Computed values

Within HSE06 hybrid DFT, a selenium–zinc defect pair (Se_{Si}–Zn_{Si}) in diamond cubic Si (space group No. 227) (lowest formation energy configuration for each q) (remark: a charge isn't stable at this strain) is found to have an ε(+1/0) − E_VBM at +2% (001) biaxial strain, lowest-energy orientation of -0.045 eV.

Mn on Al's site in zinc-blende AlAs (space group F-43m) (in its lowest form at each charge) was studied in HSE06 hybrid DFT (remark: a charge isn't stable at this strain; not checked against measurements), where its ε(+1/0) − E_VBM at +2% (001) biaxial strain, lowest-energy orientation equals -0.136 eV and its CTL (+1/0) from the valence band edge at -1% strain, [110] uniaxial loading, most favourable orientation equals -0.054 eV.